Ru(EtCp)2 adsorbed on Al-terminated RuAl(100) precovered with 13.6 H per nm², 1.61 nm² cell; rev-vdW-DF2; d(C_ads–Al_surf), shortest: 2.45 Å; longest C–C bond in the adsorbed species: 1.53 Å; d$_{max}$(Ru-C) within the adsorbate: 2.21 Å
CH2N(CH2)CH2CH2N adsorbed on Al-terminated Ni2Al3(10-11); rev-vdW-DF2; d(C_ads–Al_surf), shortest: 2.05 Å; d(N_ads–Al_surf), shortest: 2.00 Å; d$_{max}$(C-N) within the adsorbate: 1.53 Å; adsorbate C–C bond length: 1.53 Å